Calculated properties

Task: estimate the RPBE ΔSCF on r²SCAN+rVV10 geometries result for a surface Cu atom (bonded to 9 Cu, and to N of the adsorbate; 0.2 Å above the adsorbate-free surface's top heavy atom) beside intact adsorbed pyridine on bare Cu(111) (coverage 1.14 per nm²) (remark: its lab check passed, but had no case like this).
Answer: Cu 2p3/2 BE (vs. EF, one-point calibration to experiment) 932.54 eV and XPS chemical shift of Cu 2p3/2 from the substrate component -0.27 eV

Q: What does harmonic transition-state theory on RPBE//rev-vdW-DF2 give for the elementary step HCHO* → HCO* + H* on F-covered Ir(111) with 13.6 preadsorbed F atoms per nm² (1.03 nm² surface supercell)?
A: The log10 k_fwd (s⁻¹) at 200 °C is 4.9, the log10 k_fwd (s⁻¹) at 300 °C is 6.2, the log10 k_fwd (s⁻¹) at 400 °C is 7.1 and the log10 kb (s⁻¹ per site, unit coverages) at 300 °C is 5.3.

Q: What does ωB97M-V/SMD//B3LYP-D4 give for the third transition state in the aqueous cleavage of the Si-N bond of Si(NH2)2-NH in the ring Si(NH2)2NH(SiH2NH) (a cluster model of silicon nitride) by acid hydrolysis with H3O⁺ (3 further explicit waters, etchant at 1 mol/L, associative path; at this point: 2 H transfers)?
A: The WBI of the Si–N bond to the leaving group is 0.63, the intrinsic atomic orbital partial charge on the central silicon atom is 1.72 e and the IAO-derived partial atomic charge on the N being displaced is -1.22 e.

Q: What does ωB97M-V//r²SCAN+rVV10 with a CCSD(T) cluster correction give for the reaction O-H* + (O)2GaEt* → (O)3Ga* + C2H6 (later ligand exchange; following O-H* + GaEt3 → O-GaEt2* + C2H6 and then O-H* + O-GaEt2* → (O)2GaEt* + C2H6; the grafted Ga is bonded to two O of the surface) on amorphous SiO2 with 4.1 OH/nm² (surface cell area 1.45 nm²) (remark: r2SCAN+rVV10 missed its lab check on barriers; may be largely strain; one patch of a glass that a learned potential made)?
A: The energy barrier is 2.04 eV and the backward barrier from the adsorbed products is 1.37 eV.

Q: What does ωB97M-V/SMD//B3LYP-D4 give for Ge–Ge bond scission by aqueous OH⁻ in GeH(SiH3)2-GeH3 (SiGe cluster model) (3 extra explicit H2O, [etchant] = 1 M, direct route, no adduct) (remark: this method missed its lab check; ωB97M-V's barriers for Ge and SiGe are far above those from measured etch rates)?
A: The electronic part (gas phase) of the Gibbs activation barrier at 25 °C is -5.2 kJ/mol, the continuum solvation component of the Gibbs free energy barrier at 25 °C is 77.5 kJ/mol, the contribution of the zero-point energy change to the free energy of activation at 25 °C is -5.0 kJ/mol, the thermal contribution to the activation enthalpy (excluding zero-point energy) at 25 °C is -0.2 kJ/mol and the −TΔS contribution to ΔG‡ at 25 °C is 50.5 kJ/mol.

Task: estimate the DFT (r2SCAN) result for a Ga atom (bonded to 4 O; 2.67 Å from the defect) at an O vacancy holding two H (charge +2; as one H on metal and a hydroxyl; the missing O was bonded to 3 In and 1 Zn; nearest metals In at 2.0 Å, In at 2.3 Å, In at 2.4 Å, Zn at 2.4 Å and Zn at 3.0 Å) in InGaZnO4 in the amorphous state (remark: not checked against measurements; a learned potential made the glass; without the cell's charged background, about 0.2 eV higher per unit of positive charge; with the core hole its sign may differ).
Answer: Ga 1s BE shift (initial state only) vs. mean Ga BE of the defect-free film -0.12 eV and Ga 1s binding energy shift in the initial-state approximation, relative to the same atom without the defect 0.15 eV

Q: What does BEEF-vdW on rev-vdW-DF2 geometries give for an ordered monolayer of the thiol C6H6S (R-SH → RS* + ½ H2, R = phenyl) on bare Ag(111) (remark: this kind of calculation missed its lab check; without the metal adatoms that real thiolates bind)?
A: The packing density with the lowest energy per molecule among 3.47, 3.97 and 4.63 is 3.47 molecules/nm².

Task: estimate the HISS result for Cr substituting for Si in β-Si3N4 (total magnetic moment 2 μB for q = 0 and 3 μB for q = -1) (remark: such values missed their lab check).
Answer: reorganization energy in charge state 0, from the optimized geometry of charge state -1 0.96 eV, S (q = 0, from the q = -1 geometry) 13, energy of the effective phonon mode at charge 0, 1D configuration coordinate for the 0/-1 transition 67 meV, reorganization energy in charge state -1, from the optimized geometry of charge state 0 0.98 eV, S (q = -1, from the q = 0 geometry) 13 and energy of the effective phonon mode at charge -1, 1D configuration coordinate for the 0/-1 transition 65 meV

Task: estimate the ωB97M-V//ωB97X-D3(BJ) result for the insertion Pt(CH3)2(CO)2(g) + SiH2(g) → Pt(SiH2CH3)(CH3)(CO)2(g) (remark: this method missed its lab check on transition metals' reaction enthalpies).
Answer: enthalpy of reaction at 298 K -308.8 kJ/mol, Gibbs free energy of reaction at 100 °C and 1 bar -249.8 kJ/mol, Gibbs free energy of reaction at 200 °C and 1 bar -233.6 kJ/mol, Gibbs free energy of reaction at 300 °C and 1 bar -217.5 kJ/mol and Gibbs free energy of reaction at 400 °C and 1 bar -201.5 kJ/mol

Task: estimate the DFT (r2SCAN) result for a Ga atom (bonded to 4 O; 4.00 Å from the defect) at an O vacancy holding two H (charge +2; as one H on metal and a hydroxyl; the missing O was bonded to 1 Ga and 3 Zn; nearest metals Zn at 1.8 Å, Zn at 1.9 Å, Zn at 2.1 Å, Ga at 2.4 Å and In at 3.4 Å) in amorphous In-Ga-Zn oxide (In:Ga:Zn = 1:2:1) (remark: not checked against measurements; a learned potential made the glass; without the cell's charged background, about 0.2 eV higher per unit of positive charge; with the core hole its sign may differ).
Answer: Ga 1s BE shift (initial state only) vs. mean Ga BE of the defect-free film 0.15 eV and Ga 1s binding energy shift in the initial-state approximation, relative to the same atom without the defect -0.02 eV

Q: What does r²SCAN + Landauer transport give for a pair of C40-TaSi2(0001) leads joined through 6.7 × 10¹⁴ atoms cm⁻² of chlorine (stacking from bottom to top, close-packed rows parallel) (remark: this method missed its lab check on sharp joins of pure metals; an idealized interface)?
A: The specific resistance is 10.2 fΩ m², the R̄ is 77.6 % and the conductance per area from the Landauer formula is 0.07636 ×10¹⁵ S/m².

Task: estimate the r²SCAN+rVV10 result for ZrO2:Ti (9.38 cat%) in the monoclinic P21/c phase (σ = 0, single SQS configuration, Zr29Ti3O64).
Answer: crystal density 5.724 g/cc and effective infrared-active mode frequency 341 cm-1

Q: What does harmonic transition-state theory on rev-vdW-DF2 give for the elementary step *AlBr → *Al + *Br on Mo(111) (remark: this method missed its lab check on barriers)?
A: The log10 k_fwd (s⁻¹) at 200 °C is 11.4, the log10 k_fwd (s⁻¹) at 300 °C is 11.5, the log10 k_fwd (s⁻¹) at 400 °C is 11.6, the log10 kb (s⁻¹ per site, unit coverages) at 300 °C is 7.1 and the log10 of the reactive uptake coefficient per gas-surface collision at T = 300 °C is 0.0.

Q: What does PBEsol on r²SCAN geometries give for interstitial hydrogen at a coherent (111) twin boundary in InAs (F-43m) (rotation twin, q = +1) (remark: not checked against measurements)?
A: The minimum segregation energy over sites in the planar fault, for the side of the polar fault on which the defect has the lower energy, negative if bound to the fault is -0.032 eV.

Q: What does PBEsol on r²SCAN geometries give for an Na atom inserted into amorphous MgAl2O4 (EF halfway between the valence and conduction band edges) (remark: not checked against measurements; a learned potential made the glass)?
A: The lowest-energy charge state is 1 e.

Q: What does ωB97X-D3(BJ) give for gaseous IrF2(NH2) (name: amidodifluoroiridium)?
A: The Hirshfeld atomic charge of Ir is 0.32 e, the Hirshfeld partial charge on each fluorine atom is -0.21 e and the amido ligand charge (Hirshfeld) is 0.11 e.

Q: What does PBE0-D3(BJ)//ωB97X-D3(BJ) give for the gas-phase dissociation RuCl2(CO) → RuCl(CO) + Cl (remark: not checked against measurements; a ground state's spin is unsure)?
A: The BDE(0 K) is 3.43 eV.

Q: What does ωB97X-D3(BJ) give for gaseous ZnEt2(NMe3) (name: diethyl(trimethylamine)zinc)?
A: The zero-point energy is 6.869 eV.

Q: What does LAK on r²SCAN geometries give for an O atom (bonded to 2 In, 1 Ga and 1 Zn at 1.89 to 2.28 Å) in In-Ga-Zn oxide (amorphous, 5:1:6 metal atomic ratio) (melt-quench model no. 3, without defects) (remark: such values missed their lab check; a learned potential made the glass)?
A: The ¹⁷O NMR quadrupolar coupling parameter C_Q is 2.93 MHz.

Task: estimate the LDA on r²SCAN+rVV10 geometries result for a substrate-free ZrO2 film with a thickness of 6 cation layers, cut parallel to the (100) plane of the polar Pca21 crystal (polar axis c, 1×2 cell, bare, doped with 1 Ge for Zr per 51 Å² cell, dopants in the second cation layer) (remark: the same calculation in r2SCAN+rVV10 missed its lab check; includes the doped film's leaving its phase; includes the doped film's leaving its phase with the dopants in the middle).
Answer: segregation energy from the film's middle (negative if favorable) -0.020 eV per Ge

Q: What does rev-vdW-DF2//r²SCAN+rVV10 give for SiH(NMe2)3 adsorbed on a free monolayer of MoS2, with one top S in 16 missing (coverage 0.72 per nm², intact) (remark: not checked against measurements; the gap nearly closes, so it's sensitive to the cell and method)?
A: The electronic adsorption energy ΔE_ads, exothermic negative is -0.66 eV.

Q: What does CCSD(T)//ωB97X-D3(BJ) give for gas-phase ion-pair production with cation rearrangement (e⁻ + CH2(SiH3)2 → SiH3CHSiH3⁺ + H⁻ + e⁻) (parent molecule: 1,3-disilapropane) (remark: not checked against measurements)?
A: The 0 K thermochemical threshold energy is 9.84 eV.

Q: What does r²SCAN-D4//ωB97X-D3(BJ) give for gaseous Ag(dmae) (name: (2-dimethylaminoethoxo)silver) (remark: not checked against measurements)?
A: The vertical ionization potential is 7.18 eV, the IP_ad is 7.12 eV, the vertical EA is 0.75 eV, the adiabatic EA with rearrangement of the anion is 1.06 eV and the vertical detachment energy (VDE) of the structurally rearranged anion is 1.54 eV.

Task: estimate the ωB97M-V//ωB97X-D3(BJ) result for dissociative electron attachment to gas-phase SiN producing Si⁻ and N (parent molecule: silicon mononitride) (remark: not checked against measurements; unsure, as CCSD(T) disagrees).
Answer: 0 K thermochemical threshold energy 3.30 eV

Q: What does r²SCAN+rVV10 give for a free-standing (001) film of 8 cation layers cut from non-polar orthorhombic (Pbcn) HfO2 (indexed on a 4.9 × 5.7 × 5.2 Å cell, bare) (remark: not checked against measurements; the k-mesh can miss a band edge)?
A: The electron affinity from the bulk CBM, averaged over both surfaces is 2.29 eV.

Q: What does ωB97M(2)//PBE0-D3(BJ) give for the gas-phase reaction Ga(hfac)3 + H2O → Ga(OH)(hfac)2 + Hhfac (hfac: hexafluoroacetylacetonato) (remark: not checked against measurements)?
A: The reaction enthalpy at 298 K is 85.3 kJ/mol.

Task: estimate the rev-vdW-DF2 result for SiH2CH3* → CH3* + SiH2* on Ru/Si-terminated RuSi(110) with the CsCl structure (remark: not checked against measurements).
Answer: energy of reaction with all species adsorbed separately 0.97 eV

Q: What does r²SCAN+rVV10 give for a C atom (bonded to O and Cr; one of 4 alike) of intact adsorbed Cr(CO)6 on bare, unpassivated (110) NiAl (surface coverage 1.08 nm⁻²) (remark: at best metastable, as a reacted form is lower)?
A: The r(C-O) is 1.14 Å, the r(C-Cr) is 1.91 Å and the height above the topmost non-hydrogen atom of the adsorbate-free surface is 2.8 Å.

Q: What does rev-vdW-DF2 give for AbA/BcB/CaC/AcA-stacked 4-layer WSe2 (stacking sequence read from the bottom up, capital letters denote anions) (remark: not checked against measurements)?
A: The interlayer distance between the facing atomic planes of layers 1 and 2 from the bottom is 3.183 Å, the interlayer distance between the facing atomic planes of layers 2 and 3 from the bottom is 3.183 Å and the interlayer distance between the facing atomic planes of layers 3 and 4 from the bottom is 3.175 Å.

Q: What does hybrid DFT (HSE06) give for an O vacancy (charge +1; the missing O was bonded to 2 Ga and 2 Zn; nearest metals Ga at 2.2 Å, Ga at 2.3 Å, Zn at 2.4 Å, Zn at 2.6 Å and Ga at 3.5 Å) in Ga-Zn-O in the amorphous phase (Ga:Zn at. ratio 2:1) (remark: not checked against measurements; a learned potential made the glass)?
A: The energy of charge state q minus the mean energy of states q−1 and q+1 (q is never stable when positive) is 0.53 eV.

Q: What does hybrid DFT (HSE06) give for an O vacancy near the interface of HfO2/SiO2 on the (001) surface of Si (1.3 Å from the lower Si(001) interface (interface 4) into the amorphous SiO2, bonded to 2 Si atoms) (remark: one site in one model)?
A: The net spin moment, q = +1 is 1 Bohr magnetons, the shortest Si-Si distance across the vacancy in charge state +1 is 3.95 Å and the largest Hirshfeld atomic magnetic moment, on Si, in charge state +1 is 0.57 Bohr magnetons.

Q: What does DFT (r2SCAN) give for an O atom (bonded to 2 Ga and 2 Zn; 3.81 Å from the defect) at interstitial H (charge +1; as a hydroxyl; nearest metals Ga at 2.4 Å, Ga at 2.6 Å, Zn at 2.6 Å, Zn at 2.6 Å and Zn at 2.6 Å) in Ga-Zn-O in the amorphous phase (Ga:Zn at. ratio 1:1) (remark: such values missed their lab check; a learned potential made the glass; includes a lasting rearrangement of the glass)?
A: The ¹⁷O NMR quadrupolar coupling parameter C_Q is 2.60 MHz and the quadrupole asymmetry parameter η is 0.41.